{"compound": "amorphous SiO2 with a surface Si-CH3 density of 4.1 nm⁻²", "system": "etch step (*O)3Si(CH3) + HF(g) + HF(g) → (*O)2SiF(CH3) + *OH + HF(g) (HF breaking the Si-O back bond, with a second HF as the proton's relay), Si site with initial Si-O bond lengths of 1.61, 1.64 and 1.66 Å and Si-C of 1.84 Å, cleavage of the 1.66 Å bond, 1.45 nm² surface cell", "method": "HSE06-D3(BJ)//r2SCAN+rVV10", "remark": "may include the release of crowding strain; one patch of a glass that a learned potential made; one site of one small amorphous model", "calculated HOMO–LUMO gap of the thin slab after the step (including surface states, any gaseous product removed) [eV]": 6.75, "E_HOMO of the reacted slab (E_vac = 0, any gas product removed) [eV]": -7.67, "E_LUMO − E_vac of the slab (after the step, any gaseous product desorbed) [eV]": -0.93}
{"compound": "Si(111) surface with each topmost Si atom bonded to one H atom", "system": "etch step (*Si)SiH2F + H2O(g) → *SiH + SiH2F(OH)(g) (H2O breaking the last Si-Si back bond), 1.15 nm² surface cell", "method": "HSE06-D3(BJ)//r2SCAN+rVV10", "remark": "its k-points omit Γ, so the gap may be too wide", "calculated E_g of the thin slab before reaction, surface states included [eV]": 1.85, "position of the slab's highest filled level prior to reaction, with the vacuum level set to zero [eV]": -5.43, "energy of the lowest unoccupied state of the initial slab, referenced to vacuum [eV]": -3.57, "calculated HOMO–LUMO gap of the thin slab at the transition state, including surface states [eV]": 1.85, "calculated HOMO–LUMO gap of the thin slab after the step (including surface states, any gaseous product removed) [eV]": 1.85, "E_HOMO of the reacted slab (E_vac = 0, any gas product removed) [eV]": -5.29}
{"compound": "β-Si3N4(0001) with a mixed termination of 6.0 NH2 nm⁻² and 6.0 NH nm⁻²", "system": "etch step (*N)2ZrF2 + H2O(g) → (*N)ZrF2(OH) + *NH (H2O breaking the Zr-N back bond; once the site has reacted with 1 HF; Zr in place of the reacting Si atom; the site also has a dative bond to *NH; the site also has a dative bond to *NH2), 1.50 nm² surface cell", "method": "HSE06-D3(BJ)//r2SCAN+rVV10", "calculated E_g of the thin slab before reaction, surface states included [eV]": 4.49, "position of the slab's highest filled level prior to reaction, with the vacuum level set to zero [eV]": -5.35, "energy of the lowest unoccupied state of the initial slab, referenced to vacuum [eV]": -0.86, "calculated band gap of the thin slab with adsorbed products, including surface states [eV]": 4.52}